Calculated properties

[r²SCAN] Be-doped monoclinic HfO₂ (P21/c) with Be on 3.12% of cation sites and charge-compensating vacancies on 1.56% of O sites, in-plane lattice fixed to the polar phase's (001) plane at 0% biaxial strain, most stable orientation of this phase, one Hf₃₁BeO₆₃ special quasirandom structure (remark: not checked against measurements): shortest edge of the pseudocubic cell = 5.045 Å, middle edge of the pseudocubic cell = 5.248 Å, longest edge of the pseudocubic cell = 5.271 Å
[r²SCAN+rVV10] tin-doped Hf₀.₅Zr₀.₅O₂, monoclinic P21/c polymorph, 6.25% cation-site doping, fully relaxed Hf₁₅Zr₁₅Sn₂O₆₄ supercell, one special quasi-random structure (remark: not checked against measurements): shortest edge of the pseudocubic cell = 5.109 Å, middle edge of the pseudocubic cell = 5.199 Å, longest edge of the pseudocubic cell = 5.283 Å
[r²SCAN+rVV10] calcium-doped ZrO₂, antipolar orthorhombic phase (Pbca), 3.12% of cation sites doped, 1.56% of oxygen sites vacant as compensation, in-plane lattice fixed to the polar phase's (001) plane at -3% biaxial strain, most stable orientation of this phase, one Zr₃₁CaO₆₃ special quasirandom structure (remark: not checked against measurements): shortest edge of the pseudocubic cell = 4.913 Å, middle edge of the pseudocubic cell = 5.115 Å, longest edge of the pseudocubic cell = 5.315 Å
[HSE06] tetragonal P42/nmc phase of ZrO₂ with La (6.25% of cation sites) and Al (6.25% of cation sites), charge-balanced by vacancies on 3.12% of the O sublattice, fully relaxed Zr₂₈La₂Al₂O₆₂ supercell, one special quasi-random structure (remark: not checked against measurements; the tetragonal cell is distorted, and is tetragonal only on average): shortest edge of the pseudocubic cell = 5.109 Å, middle edge of the pseudocubic cell = 5.116 Å, longest edge of the pseudocubic cell = 5.180 Å